First-principles data

According to DD-PBE0 on HSE06 geometries, the P<sub>N</sub>-Fe<sub>Ga</sub> associate in wurtzite GaN (charge +1, spin 2, about C3v symmetry, nucleus: Ga with 3 N at 1.92 to 1.93 Å and 1 P at 2.26 Å, 3.71 Å from the atom with the most spin, mean of 3 alike) (remark: may be spin-contaminated) has a ⁶⁹Ga nuclear quadrupole coupling eQV_zz/h of 19.1 MHz and a net spin within the atom's Voronoi cell of 0.011 electrons.